1. Ba2Sr2In3GaAl4 (I4mm): r2SCAN+D3(BJ)+SOC (remark: doubtful: it includes the strain energy of another functional's geometry) energy of mixing from BaSrGa2Al2 and BaSrIn2Al2 in the P4mm structure 7.543 meV/atom